First-principles data

Compound & Symmetry & System & measured & Theory & Remark & Result \\
\hline
Cd3ZnSe2Te2 & Amm2, #38 & Bi_Te, 1/8 substitution & - & HSE06 hybrid DFT & doubtful & calculated largest energy gap near the Fermi level 0.648 eV \\
La8PdSn2 & C2/m & - & - & GGA-PBEsol & - & B_0 45 GPa \\
2H delafossite YCuO2 & - & - & YCuO2 (phase not stated): optical gap = 3.5 eV & EV93 & - & calculated largest energy gap near the Fermi level 2.886 eV; calculated HOMO-LUMO gap 2.886 eV \\
Ti2RuNiGe2 & Pmn2_1, #31 & Si_Ge (next to 1 Ni, 3 Ru and 5 Ti), 1/8 substitution & - & r2SCAN+SOC & - & electronic density of states near the Fermi level (within about 0.4 eV) 0.630 states/eV per atom \\
PdCu4 & P42/m & - & - & MS1 & - & electronic density of states near the Fermi level (within about 0.4 eV) 0.324 states/eV per atom \\
Au4Cu & C2/m & neutral Cu vacancy, 30-atom cell & - & DFT-LDA & - & electronic density of states near the Fermi level (within about 0.4 eV) 0.285 states/eV per atom \\
Mg2SiO4 (dimagnesium silicate) & P-3m1, #164 & Cu_Mg (site 2 of 2), 1/12 substitution & undoped Mg2SiO4 (forsterite, Pnma): band gap = 8.7 eV (300 K, normal-incidence specular reflectance) & DSH & - & calculated largest energy gap near the Fermi level 8.668 eV; calculated HOMO-LUMO gap 8.668 eV; net spin magnetic moment per cell 1 μ_B; maximum local spin moment 0.895 μ_B \\
Co2Ag3Cu3 & R-3m, #166 & - & - & EAM (force field) & - & second-order elastic constant C44 34.19 GPa; Poisson's ratio from the Hill-averaged bulk and shear moduli 0.367 \\
Mg6Pd5Sn & C2/m, #12 & V_Pd⁰ (site 3 of 3), 24-atom supercell, elemental reference states & - & r2SCAN meta-GGA & - & defect formation energy 1.4 eV \\
In2Ga3AlAs6 & Pmm2, #25 & In_Ga⁰ (site 2 of 2), 48-atom supercell, elemental reference states & - & HSE06 hybrid DFT & - & defect formation energy 0.3 eV \\
In2Ga5Sb7 & Cm, #8 & Si_Sb (site 3 of 7), 1/21 substitution & - & HSE06 hybrid DFT & - & calculated largest energy gap near the Fermi level 0.240 eV; calculated HOMO-LUMO gap 0.000 eV \\
Au3Al2 & Pnma & (100) surface, 11.9 Å film & - & r2SCAN+D4 & - & E_vac − E_F 4.4 eV \\
Co7Si & Fm-3m, #225 & Ge_Si, 1/4 substitution & - & SevenNet-0 (machine-learned potential) & - & substitution energy 0.7 eV \\
Cr3Mn3O8 & C2/m, #12 & V_O⁰ (site 2 of 3), 28-site supercell & - & r2SCAN+rVV10 & not the ground state & calculated largest energy gap near the Fermi level 0.278 eV; calculated HOMO-LUMO gap 0.278 eV \\
LaPd4Ga & Cmmm, #65 & Sn_Ga, with 25% tin & - & TM & - & electronic density of states near the Fermi level (within about 0.4 eV) 0.396 states/eV per atom \\
famatinite Cu3SbS4 & I-42m & Hg substituting for Cu (site 1 of 2), 1 in 12 & - & GGA-PBEsol & - & electronic density of states near the Fermi level (within about 0.4 eV) 0.341 states/eV per atom \\